Computed values

1. Si(001)–SiO2 interface model 3, Si atom (bonded to 3 Si at 2.35 to 2.39 Å; 3.7 Å from the defect's centre; 8.9 Å into the Si from the interface) at a Si vacancy (charge -2; 8.8 Å into the Si from the interface) in a stack: PBEsol ΔSCF on HSE06 geometries (remark: atoms' shifts narrowly missed their lab check; one small model of the interface; the carrier is trapped on other atoms nearby; the frozen core made Si's shifts 12% too large in test molecules; not converged with the cell's size) Si 2p XPS chemical shift from the mean binding energy inside the defect-free silicon -1.13 eV, initial-state term of the Si 2p XPS chemical shift, measured from the mean peak position within the Si layer of the defect-free model -0.91 eV